Computed values

[r2SCAN] RbLiSe [#129]: E_f = -1.4 eV atom⁻¹
[r2SCAN+rVV10] Sn2GeO4 [#140]: E_f = -1.4 eV atom⁻¹
[HSE06] NiN2O2F4 [#58]: calculated minimum vertical gap between the valence and conduction bands = 2.65 eV
[r2SCAN+U] SrNi2O4 [#11]: modulus of rigidity = 64 GPa, modulus of elasticity in tension = 165 GPa
[r2SCAN+rVV10] VMo2S6 [#63]: E_f = -1.0 eV atom⁻¹
[r2SCAN+DMFT at 600 K with a fixed double counting, paramagnetic] CoB [#62]: calculated paramagnetic-phase band gap from dynamical mean-field theory = 0.0 eV, DMFT quasiparticle mass enhancement m*/m_b = 1.28, instantaneous on-site magnetic moment m_inst (DMFT) = 1.38 μB, DMFT local moment m_loc on long timescales = 0.06 μB; vs experiment: band gap 0 eV (a metal, no gap)
[r2SCAN+rVV10] Zn3InBi3 [#189]: volume per atom = 24 Å³/atom
[r2SCAN+U] CaNiMoO6 [#188]: volume per atom = 12 Å³/atom
[r2SCAN] LaCu3O6 [#11]: volume per atom = 12 Å³/atom
[r2SCAN] Li2Ba2Mn6P4OSe2(118) [#139] (remark: perhaps lowered by a distortion): surface energy γ = 0.9 J/m2
[r2SCAN] CrCoIrPdPtZn3 [#129]: theoretical density = 12.53 g cm⁻³, crystal binding energy relative to isolated atoms = 4.01 eV atom⁻¹, density of states at the Fermi level = 0.387 per eV per atom
[r2SCAN+rVV10] CaHgSn [Pnma] (remark: with spin-orbit coupling): energy relative to competing phases = 63 meV atom⁻¹